LDA run on rhombohedral CoCl3 [R-3], two-dimensional (2D) nanosheet, 3 layers finished: CBM depth below vacuum = 5.7 eV